DFT results

a-InGaZnO4 (low density, 5.53 g/cc), O atom (neighbours Ga at 1.85 Å (which has 4 O), In at 2.07 Å (4 O), In at 2.16 Å (5 O); 2.84 Å from the defect) at an O vacancy (charge +2; the missing O was bonded to 1 In, 1 Ga and 1 Zn; nearest metals Ga at 1.8 Å, Zn at 1.8 Å, In at 2.2 Å, Zn at 2.8 Å and Zn at 3.3 Å)
functional: DFT-r2SCAN
remark: not checked against measurements; a learned potential made the glass; without the cell's charged background, about 0.2 eV higher per unit of positive charge; with the core hole its sign may differ
initial-state O 1s binding-energy shift (relative to its element's mean in the defect-free film): 0.04 eV
initial-state O 1s binding-energy shift (relative to the same atom without the defect): 0.42 eV